Calculated properties

r²SCAN+rVV10 predicts that a wurtzite Al0.67Sc0.33N(0001) film sandwiched between two Mo(110) electrodes under short-circuit boundary conditions (8 cation planes thick, ordered alloy with zigzag chains of the rarer cation, at -2% biaxial strain, bcc Mo strained to fit the film, abrupt single-domain model) (remark: not checked against measurements) has a mean bulk cation–anion polar displacement along the out-of-plane direction of 0.57 Å.